Simulation summary

At the r2SCAN meta-GGA level, LiBeAl3Si33C36 (space group Cm) shows a mass density of 3.18 g/cm^3, an energy above the convex hull of competing phases of 48 meV/atom and a cohesive energy of 6.25 eV atom⁻¹.

At the r2SCAN meta-GGA level, Si9O2N6 (space group P21) shows a mass density of 2.60 g/cm^3, an energy above the convex hull of competing phases of 56 meV/atom and a cohesive energy of 5.78 eV atom⁻¹.

According to r2SCAN meta-GGA, Al2Hf5N3 (space group R-3m) has a mass density of 11.09 g/cm^3, an energy above the convex hull of competing phases of 33 meV/atom, a cohesive energy of 6.65 eV atom⁻¹ and a DOS at the Fermi level of 0.34 per eV per atom.

According to r2SCAN+D4, TiTe3 (space group P21/m) has a mass density of 6.50 g/cm^3 and a DOS at the Fermi level of 0.335 per eV per atom.

At the r2SCAN meta-GGA level, Sc3HfHgB7 (space group P-3m1) shows a mass density of 7.13 g/cm^3, an energy above the convex hull of competing phases of 21 meV/atom, a cohesive energy of 6.05 eV atom⁻¹ and a DOS at the Fermi level of 0.30 per eV per atom.

At the r2SCAN+rVV10 level, InGaAs2 (space group P-42c) shows a mass density of 5.51 g/cm^3, an energy above the convex hull of competing phases of 16 meV/atom and a cohesive energy of 3.33 eV atom⁻¹.

At the r2SCAN meta-GGA level, Sr5Pt6Ga6 (space group Im-3m) shows a mass density of 8.96 g/cm^3, a cohesive energy of 4.33 eV atom⁻¹ and a DOS at the Fermi level of 0.609 per eV per atom.

At the r2SCAN meta-GGA level, Ca3In2Si3O12 (space group Ia-3d) shows a mass density of 4.44 g/cm^3, an energy above the convex hull of competing phases of -19 meV/atom and a cohesive energy of 5.90 eV atom⁻¹.